formula	symmetry	theory	calculated band gap [eV]	lab value
BaGeP2	I-42d	CAM-B3LYP	3.63	-
alpha-ZrSi	-	HSE03	0.00	band gap = 0 eV (B27, metallic, no gap)